Calculated properties

Ru5NbSi4(101) (space group P4/mmm), 8.6 Å thin film by r2SCAN meta-GGA -> surface energy 2.8 J/m²
AlMoTi2(110) (space group P4/mmm), 6.8 Å thin film by GGA-PBEsol -> work function 4.6 eV
AuZr3Hf3Sb2(10-10) (space group P-62m), 20.0 Å thin film by HSE06 hybrid DFT (remark: doubtful: it includes the strain energy of another functional's geometry) -> surface energy 1.8 J/m²
PtRhYSi2 (space group I-4m2), neutral V_Rh center, 25-atom supercell, elemental reference states by r²SCAN+SOC (remark: doubtful: it includes the strain energy of another functional's geometry) -> formation energy 1.8 eV
CsKSe5 (space group Cm), neutral Se vacancy (site 2 of 3), 28-atom cell, from the pure elements by GGA-PBEsol -> formation energy 0.7 eV
L12 AuCu3 (space group Pm-3m), As substituting for Cu, 1 in 24 by GGA-PBEsol -> substitution energy 0.6 eV
ZrPd2Zn2 (space group P4/mbm) by MACE-MPA-0 (machine-learned potential) -> formation energy -0.5 eV per atom
In4Pd5Zr(110) (space group P4/mmm), 9.4 Å thin film by PET-OMat-S (machine-learned potential) -> surface energy 0.8 J/m²
Ag2Rb3CsPAs (space group Pm) by MACE-MPA-0 (machine-learned potential) -> volume 34 Å³ per atom
Bi2OSF2 (space group Pmc2_1) by r2SCAN meta-GGA (remark: without LO-TO splitting) -> highest zone-center phonon frequency 528 cm⁻¹
TaTiVO6 (space group P4_2nm), neutral O_i center, 36 atoms/cell by r²SCANh -> calculated widest gap near the Fermi level 0.671 eV, calculated gap between filled and empty levels 0.210 eV, net spin moment of the cell 6 μB, largest spin moment on one atom 1.544 μB
Cu4NiZr (space group F-43m), neutral Ni_Cu center, 24 atoms/cell by BLYP -> density of states within about 0.4 eV of the Fermi level 0.504 states/eV per atom